Calculated properties

We ran r2SCAN+rVV10 on the reaction Si-C + CH3OH → Si-OCH3 + H-C of one molecule with one Si-C bond in amorphous Si42C10O64 cell representing H-free SiOC with 9 at.% C (one typical bond, r(Si–C) = 1.92 Å, CN(attacked Si) = 2 O + 2 C, CN(leaving C) = 4 Si, θ at C = 100°, 110°, 113° relative to the bond) (remark: barely checked against measurements; the glass is a bond-switching model; probably about 0.2 eV too low, to judge by coupled cluster on molecules) and found that its transition-state energy (relative to the free gas and the empty glass) is 3.18 eV and its activation barrier (from the molecule's lowest state beside the bond) is 3.79 eV.
When the reaction Ti-O + NH3 → Ti-NH2 + H-O of one molecule with one Ti-O bond in amorphous TiSi2O6 (at one 1.79 Å bond picked as typical, with the attacked Ti bonded to 4 O, and the leaving O to 1 Si and 1 Ti at an angle of 129° to the bond) is calculated with r2SCAN+rVV10 (remark: barely checked against measurements; a learned potential made the glass; probably about 0.2 eV too low, to judge by coupled cluster on molecules; the search is unsure in glasses with a metal; the attacked bond doesn't fully break), the transition-state energy (relative to the free gas and the empty glass) is 1.01 eV.
We ran r2SCAN on r2SCAN+rVV10 geometries on the reaction Si-O + NH3 → Si-NH2 + H-O of one molecule with one Si-O bond in amorphous La2Si2O7 (mean over 2 typical bonds) (remark: barely checked against measurements; a learned potential made the glass; probably about 0.2 eV too low, to judge by coupled cluster on molecules; the search is unsure in glasses with a metal; at some sites the attacked bond doesn't fully break; a higher saddle may lie on the way; at some sites it includes a lasting rearrangement of the glass) and found that its transition-state energy (relative to the free gas and the empty glass) is 2.42 eV.
We ran rev-vdW-DF2 on r2SCAN+rVV10 geometries on the reaction Si-H + CH3OH → Si-OCH3 + H2 of one molecule with one Si-H bond in amorphous SiC:H dielectric whose H atomic fraction is 42% (represented by Si40C44H60) (search over bonds of this kind, lowest result) (remark: barely checked against measurements; the glass is a bond-switching model; probably about 0.2 eV too low, to judge by coupled cluster on molecules) and found that its transition-state energy (relative to the free gas and the empty glass) is 1.11 eV.